Computed values

gas-phase conversion of BBr3 to BBr2OCH2CH3 via protonolysis by CH3CH2OH with release of HBr | ωB97X-D3(BJ) | ΔS_rxn at 298 K and 1 bar -12.2 J/(mol K) | ZPE correction to ΔH_rxn -7.0 kJ/mol